Calculated properties

HSE06 run on monoclinic HfO2 (space group P21/c), N on O's site next to N on O's site finished: metastable transition level above valence band (+1/0) = 2.96 eV, metastable transition level below conduction band (+1/0) = 2.73 eV, metastable transition level above valence band (0/-1) = 2.93 eV, metastable transition level below conduction band (0/-1) = 2.75 eV, metastable transition level above valence band (-1/-2) = 1.95 eV, metastable transition level below conduction band (-1/-2) = 3.74 eV